Simulation summary

At the PET-MAD-S 1.6 (machine-learned potential) level, Mo2AsP [P-6m2] shows an elastic stiffness constant C$_{44}$ of 147.4 GPa, a Poisson's ratio (Hill) of 0.205, a longitudinal sound velocity v$_l$ (polycrystalline) of 6.662 km/s, a transverse sound velocity v$_t$ of the polycrystalline aggregate of 4.058 km/s and an elastic Debye temperature θ$_D$ of 538.1 K.
According to DFT-PBEsol, rock-salt TiC [Fm-3m] has an elastic stiffness constant C$_{44}$ of 175.2 GPa, a Poisson's ratio (Hill) of 0.212, a longitudinal sound velocity v$_l$ (polycrystalline) of 10.21 km/s, a transverse sound velocity v$_t$ of the polycrystalline aggregate of 6.168 km/s and an elastic Debye temperature θ$_D$ of 945.7 K. In the lab, TiC (Fm-3m) shows a C44 of 175 GPa (NaCl structure), a Poisson's ratio of 0.19 (ceramic, 298 K, hot-pressed, pulse echo overlap), a longitudinal speed of sound of 10.09 km/s (ceramic, 96% dense, pulse-echo ultrasonic), a transverse speed of sound of 6.1 km/s (ceramic, 96% dense, pulse-echo ultrasonic) and a Debye temperature of 940 K (from elastic constants, per gram-atom of alloy).